hydroxylated anatase TiO2(001) at a terminal OH coverage of 4.7 nm⁻², C atom (in C7H20NSi, which has no bond to the surface; bonded to 3 H and C; 4.3 Å above the adsorbate-free surface's top heavy atom) of reacted SiMe3(NEt2) (turned into C7H20NSi (with H from the slab, with no bond to the surface)), at a coverage of 0.78/nm²; r2SCAN+rVV10 (remark: the real surface's full reconstruction is left out; other products may be lower); C–H bond length: 1.09 Å; C–C bond length: 1.51 Å
Ru(0001) surface with a 1/4 ML p(2×2) oxygen adlayer in hcp hollow sites, C atom (in a molecule with no bond to the surface; bonded to 3 H and Si; 3.2 Å above the adsorbate-free surface's top heavy atom; one of 2 alike) of intact adsorbed SiMe3(OMe), at a coverage of 0.99/nm²; r2SCAN+rVV10; C–H bond length: 1.09 Å; C–Si bond length: 1.86 Å
clean β-Si3N4(0001) surface, C atom (bonded to 2 H, N and C; C-N 1.52 Å, C-C 1.52 Å; one of 3 alike) of intact adsorbed SiH2(NEt2)2, at a coverage of 0.67/nm²; r2SCAN+rVV10 (remark: the surface is metastable, as it has a lower form; partly dissociated, with a bond stretched by over 18%; at best metastable, as a reacted form is lower); C–H bond length: 1.09 Å; height above the topmost non-hydrogen atom of the adsorbate-free surface: 2.5 Å
Ge(100)-(2×1), with one H on each dimer atom, C atom (in C2H6Ga; bonded to 3 H and Ga; one of 2 alike) of the adsorbed product of the step Ge-H* + GaMe3 → Ge-GaMe2* + CH4, coverage 0.78 per nm²; r2SCAN+rVV10 (remark: the product may have lower forms); C–H bond length: 1.09 Å; C–Ga bond length: 1.96 Å; height above the topmost non-hydrogen atom of the adsorbate-free surface: 2.6 Å
bare (110) face of RuAl, C atom (bonded to H and 2 C, and to Ru of the surface; one of 5 alike) of intact adsorbed NiCp2, at a coverage of 1.00/nm²; r2SCAN+rVV10 (remark: partly dissociated, with a bond stretched by over 18%); C–H bond length: 1.08 Å; C-C bond length (min): 1.44 Å; longest C–C bond length: 1.50 Å; C–Ru(surf) bond length: 2.20 Å; height above the topmost non-hydrogen atom of the adsorbate-free surface: 2.0 Å